At the r2SCAN+rVV10 level, IrSeBr (P3m1) shows a valence-band separation Ev1 − Ev2 of 0.81 eV.

According to r2SCAN+rVV10, C7H10B2O5 (P-1) has a valence-band separation Ev1 − Ev2 of 0.01 eV.

At the r2SCAN+rVV10 level, C18H15N5O (P-1) shows a valence-band separation Ev1 − Ev2 of 0.09 eV.

At the r2SCAN+rVV10 level, C9H9CrNO7 (Cc) shows a valence-band separation Ev1 − Ev2 of 0.00 eV.